Calculated properties

Calculations on Pm-3m ZrIr3(100) on I-42m Cu2ZnSiTe4(001) with r2SCAN+rVV10 with HSE06 band edges (remark: this method failed a lab check: a barrier's change between two metals on one substrate) yield an electron barrier height of 0.653 eV and a hole barrier height of 0.225 eV. With r2SCAN+rVV10 with HSE06 band edges, we obtain for tetragonal Rb$_{2}$HgO$_{2}$ (101) on orthorhombic AlInN$_{2}$ (100) [wurtzite (11-20)] a ΔE$_{v}$ (Rb$_{2}$HgO$_{2}$ relative to AlInN$_{2}$) of -2.08 eV and a ΔE$_{c}$ (Rb$_{2}$HgO$_{2}$ relative to AlInN$_{2}$) of -1.20 eV. Calculations on Fm-3m Au(111) on C2/c Bi2Se3O10(100), fit 2 with r2SCAN+rVV10 (remark: this method failed a lab check: work of separation) yield an interface separation energy of 0.279 J m-2. Calculations on the β-Ga$_{2}$O$_{3}$/β-AlIn$_{0.5}$Ga$_{0.5}$O$_{3}$ interface grown on β-Ga$_{2}$O$_{3}$(001) with a dielectric-dependent hybrid + SOC (remark: this method failed a lab check: barrier for holes) yield a ΔE$_{v}$ (β-Ga$_{2}$O$_{3}$ relative to β-AlIn$_{0.5}$Ga$_{0.5}$O$_{3}$) of -0.0650 eV. Calculations on tetragonal Ta$_{2}$Ni (110) on cubic GaSb (110) with r2SCAN+rVV10 (remark: this method failed a lab check: work of separation) yield an interface separation energy of 2.91 J m-2. Calculations on hexagonal Hf (0001) on tetragonal Cu$_{2}$CdGeSe$_{4}$ (001) with r2SCAN+rVV10 with HSE06 band edges (remark: this method failed a lab check: a barrier's change between two metals on one substrate) yield an electron barrier height of 0.107 eV and a hole barrier height of 0.721 eV. Calculations on Fm-3m Cu(100) on Pnma CaSnO3(010) with r2SCAN+rVV10 yield a shortest nearest-neighbour distance across the interface of 1.99 Å and an interface dipole of -0.0716 eV. With r2SCAN+rVV10, we obtain for P63mc GaN(11-20) on Fd-3m Si(110), fit 3 an interface separation energy of 2.31 J m-2, a shortest nearest-neighbour distance across the interface of 1.76 Å and an interface dipole of -0.659 eV.